DFT results

r2SCAN run on Ag2Au4Ga3 in Cmce finished: nearest neighbours (Au–Ga) = 2.54 Å, nearest neighbours (Ag–Au) = 2.87 Å
r2SCAN run on V2Ni in Fmmm finished: states at the Fermi level per eV per atom of its element (V 3d) = 0.96, states at the Fermi level per eV per atom of its element (Ni 3d) = 0.54
r2SCAN run on ZnLaGe in P-6m2 finished: volume = 23.2 Å³ per atom
r2SCAN+rVV10 run on Y6Ir2AuTe3 in C2/m finished: reflectance (450 nm) = 35 %, reflectance (550 nm) = 30 %, reflectance (633 nm) = 27 %, reflectance (650 nm) = 30 %
r2SCAN run on LuSb2O4I in P4/mmm finished: mean electron effective mass = 0.22 electron masses
r2SCAN+rVV10 run on Y8InS4 in I4/m finished: unscreened plasma energy of free electrons = 1.89 eV, least unscreened plasma energy over polarisations = 1.62 eV, lowest plasmon = 14.50 eV, sunlight absorbed by an opaque piece = 50 %, daylight through a 10 nm film = 39 %, width of hyperbolic range = 0.00 eV
r2SCAN run on Ru2Zr3Mg in P4/mmm (remark: metallic, and in good metals electrons carry most of the heat) finished: bulk over shear modulus = 1.94, longitudinal sound speed = 5.34 km/s, transverse sound speed = 2.95 km/s, mean sound speed = 3.29 km/s, Debye temperature = 369 K, minimum lattice thermal conductivity = 0.89 W/(m K)
r2SCAN run on SnY2N in P63/mmc finished: electrons per atom (filled shells, N 2p) = 4.1, band centre from the Fermi level (filled shells, N 2p) = -3.80 eV